Calculated properties

1. MoSiC2 (space group R3m): revTPSS (remark: doubtful: the average over energy may be far from the value at the Fermi level itself, and can even change the other way) near-Fermi-level density of states (DOS, window half-width ≈ 0.4 eV) 0.478 states/eV per atom
2. monoclinic Ca<sub>2</sub>MnBiO<sub>6</sub> (0 1 0) (space group No. 12), 11.1 Å thick layer: HSE06 hybrid DFT (remark: not the ground state; doubtful: it includes the strain energy of another functional's geometry) specific surface energy 0.87 J m⁻²
3. monoclinic Li<sub>6</sub>TaNbO<sub>8</sub> (space group No. 6): DFT (PBEsol) static dielectric constant κ 6.6
4. tetragonal AgGaS<sub>2</sub>, palladium incorporated on the silver sublattice, Pd doping level: 25%: r2SCAN meta-GGA total spin moment per cell 1 μB, maximum site-projected spin moment 0.580 μB
5. cubic ZrTiMoPd (space group No. 216): SevenNet-0 (machine-learned potential) (remark: without LO-TO splitting) highest Γ-point phonon frequency 153 cm⁻¹
6. monoclinic SrIn (space group No. 12): v2-sregTM theoretical band gap 0.00 eV
7. monoclinic Hf<sub>3</sub>TaSe<sub>4</sub>Te<sub>4</sub> (space group No. 8), 2D sheet, thickness 1 layer: r2SCAN+D3(BJ) E<sub>f</sub> -1.00 eV atom⁻¹
8. hexagonal AgAuAl<sub>2</sub>O<sub>4</sub> (space group No. 187), neutral gold monovacancy, relative to the pure elements, supercell of 32 atoms: PBEsol+D3(BJ) (remark: doubtful: it includes the strain energy of another functional's geometry) formation enthalpy 0.65 eV
9. trigonal VSnS<sub>3</sub>Te (space group No. 156), neutral tin monovacancy, relative to the pure elements, supercell of 24 atoms: PET-OMat-S (machine-learned potential) (remark: doubtful: it includes the strain energy of another functional's geometry) formation enthalpy 5.00 eV
10. trigonal RuNi<sub>3</sub>Cu<sub>2</sub> (11-20) (space group No. 156), 7.6 Å thick layer: DFT (PBEsol) specific surface energy 2.45 J m⁻²
11. L12 Ni<sub>3</sub>Fe (space group No. 221), rhenium incorporated on the nickel sublattice, 1/24 substitution: DFT (PBEsol) (remark: doubtful) total spin moment per cell 35.23 μB
12. tetragonal Mn<sub>2</sub>Fe<sub>2</sub>Co<sub>2</sub>SnSi (space group No. 115): PBEsol+DMFT largest paramagnetic-state d-shell local moment at long times 2.351 μB, largest equal-time local magnetic moment of any d shell 2.603 μB